## PbCdSn$_2$Te$_4$ in P2/m, Ga at the Pb position, 1 of 4 replaced
r²SCAN results
cell parameter a: 7.715 Å
unit-cell parameter b: 4.459 Å
lattice parameter c: 7.734 Å
average distance from the dopant site to its 6 nearest neighbors: 3.076 Å
atomic volume change ΔΩ/Ω$_0$: -1.897 %

## Ti3Nb2C2N3 in I4/mmm, B substituting for N (next to 2 Nb and 4 Ti), 1 in 15
r²SCAN+D3(BJ)-ATM results
near-Fermi-level density of states (DOS, window half-width ≈ 0.4 eV): 0.366 states/eV per atom

## La$_3$P$_2$ in R$\bar{3}$m
r²SCAN results
near-Fermi-level density of states (DOS, window half-width ≈ 0.2 eV): 0.900 states/eV per atom

## FrMnBr$_3$(10$\bar{1}$0) surface in P6$_3$/mmc, t$_{film}$ = 13.2 Å
HSE results
remark: not the ground state
magnetization M: 1.00 μB per atom